Simulation summary

compound & case & functional & remark & result \\
\hline
non-crystalline In-Ga oxide of metal composition In:Ga = 1:1 & O atom (bonded to 2 In and 1 Ga at 1.86 to 2.18 Å), defect-free, quenched sample 6 & LAK on r2SCAN geometries & such values missed their lab check; a learned potential made the glass & electric quadrupole coupling constant C_Q of the O-17 nucleus 5.23 MHz \\
amorphous In-Ga-Zn oxide (In:Ga:Zn = 3:2:1) & O atom (bonded to 2 In and 1 Ga; 2.79 Å from the defect) at interstitial H (charge -1; as H on metal; nearest metals In at 1.8 Å, In at 1.9 Å, Zn at 3.0 Å, In at 3.2 Å and Ga at 3.2 Å) & r²SCAN & such values missed their lab check; a learned potential made the glass; usually not the lowest form at this charge; includes a lasting rearrangement of the glass & electric quadrupole coupling constant C_Q of the O-17 nucleus 4.71 MHz; electric field gradient asymmetry parameter 0.79 \\
amorphous mixed oxide of indium, gallium and zinc in the atomic proportions 4:1:1 & O atom (bonded to 2 In, 1 Ga and 1 Zn; 2.51 Å from the defect) at interstitial H (charge -1; as a hydroxyl; nearest metals Zn at 2.4 Å, In at 2.5 Å, Zn at 2.7 Å, In at 2.8 Å and In at 3.0 Å) & HSE06 on r2SCAN geometries & such values missed their lab check; a learned potential made the glass; it may ionize in a larger cell; metals trap two of the electrons, and in HSE06 such forms are almost never as stable as charge +1 & electric quadrupole coupling constant C_Q of the O-17 nucleus -1.91 MHz \\
non-crystalline In-Ga oxide of metal composition In:Ga = 2:1 & O atom (bonded to 2 In and 2 Ga at 1.97 to 2.38 Å), defect-free, quenched sample 8 & r2SCAN with semicore states & such values missed their lab check; a learned potential made the glass & electric quadrupole coupling constant C_Q of the O-17 nucleus 3.14 MHz \\
non-crystalline In-Zn oxide of metal composition In:Zn = 5:1 & O atom (bonded to 3 In and 1 Zn; 3.67 Å from the defect) at an O vacancy holding one H (charge +1; as H on metal; the missing O was bonded to 3 In; nearest metals In at 1.9 Å, In at 2.0 Å, In at 2.1 Å, Zn at 3.5 Å and In at 3.5 Å) & r²SCAN & such values missed their lab check; a learned potential made the glass & electric quadrupole coupling constant C_Q of the O-17 nucleus 2.10 MHz; electric field gradient asymmetry parameter 0.54 \\
non-crystalline Ga-Zn oxide of metal composition Ga:Zn = 2:1 & O atom (bonded to 2 Ga and 1 Zn; 1.97 Å from the defect) at interstitial H (charge +1; as a hydroxyl; nearest metals Ga at 2.4 Å, Zn at 2.4 Å, Ga at 2.6 Å, Ga at 3.1 Å and Ga at 3.3 Å) & LAK on r2SCAN geometries & such values missed their lab check; a learned potential made the glass & electric quadrupole coupling constant C_Q of the O-17 nucleus -4.46 MHz \\
amorphous In-Ga-Zn oxide (In:Ga:Zn = 1:2:1) & O atom (bonded to 2 In and 1 Ga at 1.82 to 2.18 Å), defect-free, quenched sample 6 & r2SCAN with semicore states & such values missed their lab check; a learned potential made the glass & electric quadrupole coupling constant C_Q of the O-17 nucleus 5.26 MHz \\
amorphous In-Ga-Zn oxide (In:Ga:Zn = 3:1:2) & O atom (bonded to 3 In and 1 Zn; 3.69 Å from the defect) at an O vacancy (charge +2; the missing O was bonded to 2 In and 1 Zn; nearest metals Zn at 2.2 Å, In at 2.3 Å, In at 2.4 Å, Zn at 2.7 Å and In at 3.0 Å) & r²SCAN & such values missed their lab check; a learned potential made the glass; includes a lasting rearrangement of the glass & electric quadrupole coupling constant C_Q of the O-17 nucleus -1.56 MHz; electric field gradient asymmetry parameter 0.26 \\
amorphous mixed oxide of indium, gallium and zinc in the atomic proportions 2:1:2 & O atom (bonded to 2 In and 1 Zn; 3.01 Å from the defect) at interstitial H (charge -1; as H on metal; nearest metals Zn at 1.6 Å, In at 2.1 Å, In at 2.6 Å, In at 3.0 Å and In at 3.4 Å) & HSE06 on r2SCAN geometries & such values missed their lab check; a learned potential made the glass; usually not the lowest form at this charge & electric quadrupole coupling constant C_Q of the O-17 nucleus 4.65 MHz \\
amorphous In-Zn oxide (In:Zn = 1:5) & O atom (bonded to 1 In and 3 Zn; 2.31 Å from the defect) at an O vacancy with one H 2.3 Å away (charge -1; as H on metal; the missing O was bonded to 1 In and 4 Zn; the metals nearest to the vacant site are Zn at 1.5 Å, Zn at 1.7 Å, Zn at 2.0 Å, Zn at 2.4 Å and In at 2.4 Å) & r²SCAN & such values missed their lab check; a learned potential made the glass; it may ionize in a larger cell; metals trap two of the electrons, and in HSE06 such forms are almost never as stable as charge +1 & electric quadrupole coupling constant C_Q of the O-17 nucleus 2.37 MHz; electric field gradient asymmetry parameter 0.60 \\
amorphous mixed oxide of indium, gallium and zinc in the atomic proportions 2:3:1 & O atom (bonded to 2 In and 1 Ga; 3.22 Å from the defect) at an O vacancy (charge 0; the missing O was bonded to 1 In and 2 Ga; nearest metals Ga at 1.5 Å, In at 1.9 Å, Ga at 2.4 Å, Ga at 3.3 Å and Ga at 3.7 Å) & HSE06 on r2SCAN geometries & such values missed their lab check; a learned potential made the glass & electric quadrupole coupling constant C_Q of the O-17 nucleus 5.19 MHz \\
amorphous In-Ga-Zn oxide (In:Ga:Zn = 1:4:1) & O atom (bonded to 1 Ga and 2 Zn; 2.08 Å from the defect) at an O vacancy (charge 0; the missing O was bonded to 3 Ga; nearest metals Ga at 2.2 Å, Ga at 2.3 Å, Ga at 2.3 Å, Zn at 2.8 Å and Ga at 3.1 Å) & r²SCAN & such values missed their lab check; a learned potential made the glass; includes a lasting rearrangement of the glass & electric quadrupole coupling constant C_Q of the O-17 nucleus 5.39 MHz; electric field gradient asymmetry parameter 0.57 \\
non-crystalline In-Ga oxide of metal composition In:Ga = 1:2 & O atom (bonded to 1 In and 2 Ga; 3.58 Å from the defect) at interstitial H (charge +1; as a hydroxyl; nearest metals Ga at 2.4 Å, Ga at 2.5 Å, In at 2.6 Å, Ga at 2.9 Å and In at 3.3 Å) & HSE06 on r2SCAN geometries & such values missed their lab check; a learned potential made the glass; includes a lasting rearrangement of the glass & electric quadrupole coupling constant C_Q of the O-17 nucleus 5.31 MHz \\
non-crystalline Ga-Zn oxide of metal composition Ga:Zn = 1:1 & O atom (bonded to 1 Ga and 3 Zn at 1.91 to 2.04 Å), defect-free, quenched sample 3 & r2SCAN with semicore states & such values missed their lab check; a learned potential made the glass & electric quadrupole coupling constant C_Q of the O-17 nucleus -1.97 MHz \\
non-crystalline Ga-Zn oxide of metal composition Ga:Zn = 5:1 & O atom (bonded to 3 Ga; 3.68 Å from the defect) at an O vacancy with two H 2.7 and 4.2 Å away (charge +2; as one H on metal and a hydroxyl; the missing O was bonded to 3 Ga; the metals nearest to the vacant site are Ga at 2.0 Å, Ga at 2.1 Å, Ga at 2.4 Å, Ga at 2.8 Å and Ga at 3.4 Å) & HSE06 on r2SCAN geometries & such values missed their lab check; a learned potential made the glass & electric quadrupole coupling constant C_Q of the O-17 nucleus 4.95 MHz \\
amorphous mixed oxide of indium, gallium and zinc in the atomic proportions 1:1:4 & O atom (bonded to 4 Zn; 2.49 Å from the defect) at an O vacancy with one H 2.1 Å away (charge -1; as H on metal; the missing O was bonded to 1 Ga and 2 Zn; the metals nearest to the vacant site are Ga at 1.5 Å, Zn at 1.6 Å, Zn at 1.9 Å, Ga at 3.3 Å and Zn at 3.4 Å) & r²SCAN & such values missed their lab check; a learned potential made the glass; it may ionize in a larger cell; metals trap two of the electrons, and in HSE06 such forms are almost never as stable as charge +1; the sign means little, as η is near 1 & electric quadrupole coupling constant C_Q of the O-17 nucleus -2.12 MHz; electric field gradient asymmetry parameter 0.94 \\
non-crystalline In-Zn oxide of metal composition In:Zn = 1:1 & O atom (bonded to 2 In and 2 Zn at 1.90 to 2.21 Å), defect-free, quenched sample 5 & LAK on r2SCAN geometries & such values missed their lab check; a learned potential made the glass & electric quadrupole coupling constant C_Q of the O-17 nucleus -1.25 MHz \\
amorphous In-Ga-Zn oxide (In:Ga:Zn = 3:1:1) & O atom (bonded to 2 In and 1 Ga; 3.60 Å from the defect) at interstitial H (charge -1; as H on metal; nearest metals In at 1.8 Å, In at 1.9 Å, In at 3.1 Å, In at 3.3 Å and Ga at 3.4 Å) & HSE06 on r2SCAN geometries & such values missed their lab check; a learned potential made the glass; usually not the lowest form at this charge & electric quadrupole coupling constant C_Q of the O-17 nucleus 4.47 MHz \\
non-crystalline In-Zn oxide of metal composition In:Zn = 2:1 & O atom (bonded to 3 In and 1 Zn; 2.83 Å from the defect) at interstitial H (charge -1; as H on metal; nearest metals Zn at 1.6 Å, Zn at 2.4 Å, In at 2.7 Å, In at 3.3 Å and In at 3.4 Å) & HSE06 on r2SCAN geometries & such values missed their lab check; a learned potential made the glass; usually not the lowest form at this charge & electric quadrupole coupling constant C_Q of the O-17 nucleus 3.65 MHz \\
amorphous In-Ga-Zn oxide (In:Ga:Zn = 10:1:1) & O atom (bonded to 2 In and 1 Ga at 1.91 to 2.25 Å), defect-free, quenched sample 6 & r2SCAN with semicore states & such values missed their lab check; a learned potential made the glass & electric quadrupole coupling constant C_Q of the O-17 nucleus 4.78 MHz \\
non-crystalline Ga-Zn oxide of metal composition Ga:Zn = 1:5 & O atom (bonded to 1 Ga and 3 Zn; 2.80 Å from the defect) at an O vacancy holding two H (charge +2; as one H on metal and a hydroxyl; the missing O was bonded to 1 Ga and 3 Zn; nearest metals Ga at 1.7 Å, Zn at 2.1 Å, Zn at 2.1 Å, Zn at 2.3 Å and Zn at 3.4 Å) & HSE06 on r2SCAN geometries & such values missed their lab check; a learned potential made the glass & electric quadrupole coupling constant C_Q of the O-17 nucleus 2.13 MHz \\
amorphous InGaZnO4 (cooled at 3 K/ps) & O atom (bonded to 2 In and 1 Zn; 3.20 Å from the defect) at interstitial H (charge +1; as a hydroxyl; nearest metals Ga at 2.3 Å, Ga at 2.6 Å, In at 2.8 Å, Zn at 2.9 Å and In at 3.0 Å) & HSE06 on r2SCAN geometries & such values missed their lab check; a learned potential made the glass; includes a lasting rearrangement of the glass & electric quadrupole coupling constant C_Q of the O-17 nucleus 5.43 MHz \\
non-crystalline In-Zn oxide of metal composition In:Zn = 1:3 & O atom (bonded to 1 In and 2 Zn; to 1 In and 3 Zn without the defect; 3.01 Å from the defect) at an O vacancy holding one H (charge +1; as H on metal; the missing O was bonded to 1 In and 3 Zn; nearest metals In at 1.8 Å, Zn at 2.1 Å, Zn at 2.2 Å, Zn at 2.2 Å and In at 3.3 Å) & LAK on r2SCAN geometries & such values missed their lab check; a learned potential made the glass & electric quadrupole coupling constant C_Q of the O-17 nucleus 4.17 MHz \\
non-crystalline In-Ga oxide of metal composition In:Ga = 3:1 & O atom (bonded to 2 In and 1 Ga at 1.82 to 2.15 Å), defect-free, quenched sample 7 & LAK on r2SCAN geometries & such values missed their lab check; a learned potential made the glass; the sign means little, as η is near 1 & electric quadrupole coupling constant C_Q of the O-17 nucleus -3.20 MHz \\
amorphous mixed oxide of indium, gallium and zinc in the atomic proportions 5:1:3 & O atom (bonded to 2 Ga and 2 Zn; 3.86 Å from the defect) at interstitial H (charge +1; as a hydroxyl; nearest metals Zn at 2.3 Å, Zn at 2.4 Å, Zn at 2.6 Å, In at 2.8 Å and Zn at 3.0 Å) & HSE06 on r2SCAN geometries & such values missed their lab check; a learned potential made the glass & electric quadrupole coupling constant C_Q of the O-17 nucleus 1.62 MHz \\
non-crystalline In-Ga oxide of metal composition In:Ga = 1:5 & O atom (bonded to 1 In and 2 Ga at 1.86 to 2.08 Å), defect-free, quenched sample 4 & r2SCAN with semicore states & such values missed their lab check; a learned potential made the glass & electric quadrupole coupling constant C_Q of the O-17 nucleus 5.21 MHz \\
amorphous mixed oxide of indium, gallium and zinc in the atomic proportions 5:1:6 & O atom (bonded to 2 In, 1 Ga and 1 Zn; 3.40 Å from the defect) at an O vacancy with one H 2.0 Å away (charge -1; as H on metal; the missing O was bonded to 1 In, 1 Ga and 1 Zn; the metals nearest to the vacant site are Zn at 1.6 Å, Ga at 1.7 Å, In at 2.3 Å, Zn at 3.4 Å and In at 3.4 Å) & LAK on r2SCAN geometries & such values missed their lab check; a learned potential made the glass; it may ionize in a larger cell; metals trap two of the electrons, and in HSE06 such forms are almost never as stable as charge +1 & electric quadrupole coupling constant C_Q of the O-17 nucleus 2.13 MHz \\
non-crystalline Ga-Zn oxide of metal composition Ga:Zn = 1:2 & O atom (bonded to 2 Ga and 2 Zn; 3.76 Å from the defect) at interstitial H (charge +1; as a hydroxyl; nearest metals Ga at 2.4 Å, Zn at 2.5 Å, Zn at 2.6 Å, Zn at 2.8 Å and Ga at 2.9 Å) & r²SCAN & such values missed their lab check; a learned potential made the glass; includes a lasting rearrangement of the glass & electric quadrupole coupling constant C_Q of the O-17 nucleus -3.51 MHz; electric field gradient asymmetry parameter 0.21 \\